Crystal, Space group, Case, Functional, Remark, Result
PdPt3In4, Im-3m, -, r2SCAN meta-GGA, -, density of states within about 0.4 eV of the Fermi energy 0.320 states/eV per atom; enthalpy of mixing ΔH_mix from the Pm-3m end members PdIn and PtIn -6.843 meV/atom
Nb, Im-3m, -, optPBE-vdW, -, density of states within about 0.4 eV of the Fermi energy 1.469 states/eV per atom
La2NiCu3Si4, P-4m2, "Zn substituting for Cu (site 1 of 3), 1 in 9", HSE06 hybrid DFT, -, density of states within about 0.4 eV of the Fermi energy 0.268 states/eV per atom
RuNi4, I4/m, "neutral C interstitial, 30-atom cell", optB88-vdW, "doubtful: the average over energy may be far from the value at the Fermi level itself, and can even change the other way", density of states within about 0.4 eV of the Fermi energy 1.497 states/eV per atom
CuY2Mg2, C2/c, "V(Y) (q = 0), 30-site supercell", r2SCAN meta-GGA, -, density of states within about 0.4 eV of the Fermi energy 0.792 states/eV per atom
AgPd5Mn4, P4/mmm, "Fe(Mn) (next to 1 Ag, 5 Mn and 8 Pd), 12.5% Fe substitution", r2SCAN meta-GGA, not the ground state, density of states within about 0.4 eV of the Fermi energy 0.399 states/eV per atom; degree of spin polarisation around EF -35.73 %; net magnetic moment of the simulation cell (spin only) 36.06 Bohr magnetons; largest single-site spin moment (m_max) 4.266 Bohr magnetons
BaPt2Cd4, P42/mnm, "Hg substituting for Cd, 1 in 16", DFT-LDA, -, density of states within about 0.4 eV of the Fermi energy 0.365 states/eV per atom
MoTa15Si8, Imm2, -, HSE06 hybrid DFT, -, density of states within about 0.4 eV of the Fermi energy 0.446 states/eV per atom